Calculated properties

## single Cu self-adatom on Cu(110) under 1.5% biaxial compression
transition-state theory on RPBE with r²SCAN+rVV10's prefactor results
remark: not checked against measurements
site-to-site jump frequency per path along the second-easiest direction at 25 °C: 4.3e-05 s⁻¹
site-to-site jump frequency per path along the second-easiest direction at 100 °C: 0.11 s⁻¹
site-to-site jump frequency per path along the second-easiest direction at 250 °C: 850 s⁻¹
site-to-site jump frequency per path along the second-easiest direction at 400 °C: 120000 s⁻¹